Computed values

| crystal | case | method | remark | lowest unoccupied energy level of the product slab with respect to vacuum, without any gaseous by-product [eV] |
|---|---|---|---|---|
| Si(100)-(2×1), with one H on each dimer atom | reaction Si-H* + AlMe2(OiPr) → Si-Me* + AlHMe(OiPr) (ligand's swap with surface hydrogen), 1.18 nm² cell | HSE06-D3(BJ)//r²SCAN+rVV10 | its k-points omit Γ, so the gap may be too wide | -3.22 |